HSE06 on r2SCAN geometries predicts that an O atom (bonded to 3 In and 1 Zn; 3.03 Å from the defect) at interstitial H (charge +1; as a hydroxyl; nearest metals In at 2.5 Å, In at 2.7 Å, In at 2.7 Å, Zn at 2.8 Å and Zn at 2.9 Å) in amorphous In-Zn-O with In:Zn = 1:1 (remark: such values missed their lab check; a learned potential made the glass; includes a lasting rearrangement of the glass; the sign means little, as η is near 1) has a ¹⁷O quadrupolar coupling constant C_Q of 1.71 MHz.